{"formula": "monoclinic Pt2 S3 Se1", "sg": "C2/m", "case": "sheet, 2 layers", "xc": "OFR2", "calculated minimum direct band gap [eV]": 1.554}
{"formula": "trigonal Au2 Bi1 Cu2 Sn3", "sg": "P3m1", "xc": "LDA", "density of states N(E) averaged over approximately EF ± 0.2 eV [states/eV per atom]": 0.406}